Within GGA-PBEsol, Al$_2$AsInP$_2$ (I$\bar{4}$m2, #119) is found to have a lowest ω$_{opt}$(Γ) (< 0 if imaginary) of 77.36 1/cm, an ε$_∞$ (isotropic average) of 9.534 and a zero-frequency electronic refractive index (directional average) of 3.088.
InSn (P4/mmm, #123) was studied in MACE-MPA-0 (machine-learned potential) (remark: doubtful: it relaxed to a cell whose proportions differ from the given one's by over 8%), where its V/N equals 27.4 Å³/atom.